{"compound": "trigonal Sn2BO3Br", "space_group": "P321", "method": "HSE06", "volume [Å³ per atom]": 19.7}
{"compound": "hexagonal CaPtS3", "space_group": "P6_3/mmc", "method": "SCAN", "remark": "doubtful: it includes the strain energy of another functional's geometry", "energy of formation [eV per atom]": -0.94}
{"compound": "double perovskite Cs2KInF6", "method": "HSE06", "theoretical smallest direct gap [eV]": 7.998}
{"compound": "hexagonal Ba5Ga5Cd", "space_group": "P-6m2", "method": "PET-OMAD-S (machine-learned potential)", "elastic constant C44 [GPa]": 13.48, "Poisson's ratio (Hill average)": 0.241, "longitudinal speed of sound in a polycrystal [km/s]": 2.885, "transverse speed of sound in a polycrystal [km/s]": 1.686, "elastic Debye temperature [K]": 178.9}
{"compound": "cubic CoAuAgIn", "space_group": "F-43m", "method": "MACE-MPA-0 (machine-learned potential)", "remark": "not the ground state", "volume [Å³ per atom]": 17.0}
{"compound": "cubic indium bismuthide", "space_group": "Fm-3m", "method": "WC", "density of states within about 0.2 eV of the Fermi level [states/eV per atom]": 0.637, "mean Fermi velocity [10⁵ m/s]": 11.09}
{"compound": "VNi6Si", "space_group": "P4/mmm", "system": "+0.8% uniaxial strain along [100]", "method": "PBEsol", "density of states within about 0.2 eV of the Fermi level [states/eV per atom]": 0.770, "energy relative to the unstrained cell [meV/atom]": 0.442, "uniaxial stress, positive in tension [GPa]": 1.726}
{"compound": "tetragonal NbNiSi", "space_group": "P4/nmm", "method": "BEEF-vdW", "density of states within about 0.2 eV of the Fermi level [states/eV per atom]": 0.818, "energy relative to the Pnma structure [meV/atom]": 39.48}
{"compound": "Y2Ir6Al3B", "space_group": "P-6m2", "method": "PBEsol", "density of states within about 0.4 eV of the Fermi level [states/eV per atom]": 0.503}
{"compound": "Sn2TeO5", "space_group": "P-421c", "method": "HSE06", "density [g/cm³]": 5.064, "mean distance to the nearest neighbour [Å]": 1.934, "lattice constant a [Å]": 10.49, "lattice constant c [Å]": 10.60, "mean distance from the Te site to its 4 nearest neighbours [Å]": 1.845}
{"compound": "tetragonal Mg3WPd12", "space_group": "P4/mmm", "method": "PBEsol", "energy of formation [eV per atom]": -0.39}
{"compound": "trigonal NaFeO6I", "space_group": "P312", "system": "at a pressure of 5 GPa", "method": "rMGGAC", "largest spin moment on one atom [μB]": 1.790, "median energy of the optical transitions [eV]": 5.258}
{"compound": "tetragonal FeCoAl2", "space_group": "I4_1/amd", "method": "PBEsol+DMFT", "largest lasting moment of a d shell in the paramagnet [μB]": 0.469, "largest instantaneous moment of a d shell [μB]": 1.661, "mass enhancement of the quasiparticles": 1.560}
{"compound": "monoclinic Pb2Hf2ZrO8", "space_group": "C2/m", "system": "at a pressure of 20 GPa", "method": "WC", "theoretical band gap [eV]": 2.90}
{"compound": "monoclinic HfSnS3Se", "space_group": "Pm", "method": "SevenNet-0+D3(BJ) (machine-learned potential)", "bulk modulus [GPa]": 36}
{"compound": "cubic TaRuCoGa", "space_group": "F-43m", "system": "(111) plane strained biaxially by +2%, remaining dimensions unchanged", "method": "PBEsol+SOC", "density of states within about 0.2 eV of the Fermi level [states/eV per atom]": 0.521, "largest spin moment on one atom [μB]": 0.825, "largest orbital moment on one atom, in size [μB]": 0.042}